DFT results

Li₄MnSiO₆ in C2; r²SCAN+U; distance to the next valence band of its spin 0.11 eV